{"formula": "Ba3Ti2S7 (1 1 0) surface", "sg": "I4/mmm", "case": "top layer half a layer of S, then Ba3Ti2S3", "xc": "r2SCAN meta-GGA", "tensile surface stress averaged over directions [N/m]": 0.4}
{"formula": "MgSn2O3 (0 0 1) surface", "sg": "Pnma", "case": "top layer Sn, then O", "xc": "r2SCAN meta-GGA", "tensile surface stress averaged over directions [N/m]": 1.2}
{"formula": "ytterbium hexaboride (1 1 0) surface", "sg": "Pm-3m", "case": "top layer half a layer of YbB2, then 2 B", "xc": "r2SCAN meta-GGA", "tensile surface stress averaged over directions [N/m]": 0.2}
{"formula": "GeV4Se8 (0 0 1) surface", "sg": "I-4m2", "case": "top layer 4 Se, then 2 V", "xc": "r2SCAN meta-GGA", "tensile surface stress averaged over directions [N/m]": 0.9}
{"formula": "Y2Mg3Ag2", "sg": "C2/m", "case": "(010) surface, ending in Y2Mg3Ag2 over Y2Mg3Ag2", "xc": "r2SCAN meta-GGA", "tensile surface stress averaged over directions [N/m]": 0.1}
{"formula": "La3Au4Al2 (0 0 1) surface", "sg": "C2/m", "case": "top layer Au, then Al", "xc": "r2SCAN meta-GGA", "tensile surface stress averaged over directions [N/m]": 0.1}
{"formula": "alpha-V3S (1 1 0) surface", "case": "top layer V, then 2 V", "xc": "r2SCAN meta-GGA", "tensile surface stress averaged over directions [N/m]": -0.9}
{"formula": "TaGa2 (1 1 0) surface", "sg": "Cmcm", "case": "top layer Ga, then Ga and Ta", "xc": "r2SCAN meta-GGA", "tensile surface stress averaged over directions [N/m]": 3.6}
{"formula": "GdPd2Ge2 (1 0 3) surface", "sg": "I4/mmm", "case": "top layer Pd, then Ge", "xc": "r2SCAN meta-GGA", "tensile surface stress averaged over directions [N/m]": 1.8}
{"formula": "MnFeGe", "sg": "Pmmn", "case": "(001) surface, ending in Mn over Ge", "xc": "r2SCAN meta-GGA", "tensile surface stress averaged over directions [N/m]": 0.9}
{"formula": "MgRuSn4 (1 0 1) surface", "sg": "I4/mcm", "case": "top layer half a layer of Mg, then Sn", "xc": "r2SCAN meta-GGA", "tensile surface stress averaged over directions [N/m]": 1.1}
{"formula": "TiS3", "sg": "P21/m", "case": "(10-1) surface, ending in S over 2 S", "xc": "r²SCAN+rVV10", "tensile surface stress averaged over directions [N/m]": 0.2}
{"formula": "cubic silicon diarsenide (2 0 1) surface", "case": "top layer As, then As", "xc": "r2SCAN meta-GGA", "tensile surface stress averaged over directions [N/m]": 0.6}
{"formula": "MgCdSe2", "sg": "P-4m2", "case": "(001) surface, ending in half a plane of Cd over Se", "xc": "r²SCAN+rVV10", "tensile surface stress averaged over directions [N/m]": -0.1}
{"formula": "ZrPtGe", "sg": "Pnma", "case": "(100) surface, ending in Zr over Pt", "xc": "r2SCAN meta-GGA", "tensile surface stress averaged over directions [N/m]": -1.8}
{"formula": "Hf2Hg", "sg": "I4/mmm", "case": "(001) surface, ending in half a plane of Hg over Hf", "xc": "r2SCAN meta-GGA", "tensile surface stress averaged over directions [N/m]": 3.3}